Calculated properties

* cubic Al2 Au1 (Fm-3m), vacancy-mediated La diffusion, Al-site substitutional–vacancy pair, vacancy also on the Al site: DFT (r2SCAN) Q_B(La, TS) from Bader charge analysis 1.37 e, μ(La) at the transition state 0 Bohr magnetons, defect relaxation volume in the saddle-point configuration 12.3 Å³, minimum La-Au distance at the transition state 2.97 angstrom, minimum La-Al distance at the transition state 2.98 angstrom